DFT results

rocksalt HfC (Fm-3m) by anisotropic Eliashberg theory in r2SCAN → superconducting temperature by anisotropic Eliashberg theory in r2SCAN 0.0 K